Calculated properties

Compound & Case & Theory & Remark & Result \\
\hline
Mo deposition on an Mo(111) substrate by thermal ALD with sequential exposures to Mo(C6H6)2 and then O3 & doses: 10 Pa for 2 s then 100 Pa for 10 s, with 5 s purges & a mean-field microkinetic model on r2SCAN+rVV10//rev-vdW-DF2 (worse than guessing on published processes) & this model missed its lab check; the growth of metal is probably false, as such processes give oxides; the model has no sink for the precursor's carbon, so any that stays limits growth; saturation is unsure, as dense layers rebuild the surface; self-limited growth & net Mo growth per cycle (400 °C) 1.6 atoms/nm² \\
thermal ALD of MoSi2 on Mo/Si-terminated tetragonal MoSi2(110) from Mo(N(CH3)2)4, then Si2Cl6, then H2 & doses: 10 Pa for 2 s then 100 Pa for 10 s then 100 Pa for 10 s, with 5 s purges & a mean-field microkinetic model on r2SCAN+rVV10//rev-vdW-DF2 (worse than guessing on published processes) & this model missed its lab check; growth from the precursor alone may be false; the model has no sink for the precursor's carbon, so any that stays limits growth; some by-products' volatility is assumed; self-limited growth, with solid SiC favoured; the precursor alone deposits more if its residues can form a compound; growth that counts as self-limited may still rise with the dose & net Mo growth per cycle (300 °C) 1.9 atoms/nm²; net Si growth per cycle (300 °C) 3.7 atoms/nm² \\